| compound | symmetry | case | theory | remark | result |
|---|---|---|---|---|---|
| hexagonal NdPPd | P63/mmc, hexagonal | Cu_{i} defect | r²SCAN | 4f moments left out | binding energy Eb of one inserted Cu atom -1.83 eV; ΔV_rel(Cu_i) 14.5 Å^3; difference in total cell magnetic moment (with minus without one interstitial Cu atom) 0.00 Bohr magnetons |
| hexagonal InN3Zr4 | P63/mmc, hexagonal | Cu_{i} defect | r²SCAN | - | binding energy Eb of one inserted Cu atom -1.50 eV; ΔV_rel(Cu_i) 8.1 Å^3; difference in total cell magnetic moment (with minus without one interstitial Cu atom) 0.00 Bohr magnetons |
| Ba2TmInSe5 | Cmc21 | interstitial Cu | r²SCAN+rVV10 | 4f moments left out | binding energy Eb of one inserted Cu atom -1.48 eV; ΔV_rel(Cu_i) 15.9 Å^3; difference in total cell magnetic moment (with minus without one interstitial Cu atom) 0.00 Bohr magnetons |
| tetragonal C5HfZr4 | I4/mmm, tetragonal | Cu_{i} defect | r²SCAN | - | binding energy Eb of one inserted Cu atom -4.78 eV; ΔV_rel(Cu_i) 15.7 Å^3; difference in total cell magnetic moment (with minus without one interstitial Cu atom) 0.00 Bohr magnetons |
| tetragonal GeIn2MgN4 | I-42m, tetragonal | Cu_{i} defect | r²SCAN | may include the filling of a band | binding energy Eb of one inserted Cu atom -3.27 eV |
| Mg3CdSe4 | P-43m | interstitial Cu | r²SCAN+rVV10 | may include the filling of a band | binding energy Eb of one inserted Cu atom -2.34 eV |
| tetragonal Cu4Ge | I4/m, tetragonal | Cu_{i} defect | r²SCAN | - | binding energy Eb of one inserted Cu atom -2.23 eV; ΔV_rel(Cu_i) 21.3 Å^3; difference in total cell magnetic moment (with minus without one interstitial Cu atom) 0.00 Bohr magnetons |
| Ni2Pd | I4/mmm | interstitial Cu | r²SCAN | with one Ni atom pushed out of its site, with the framework broken | binding energy Eb of one inserted Cu atom -2.71 eV |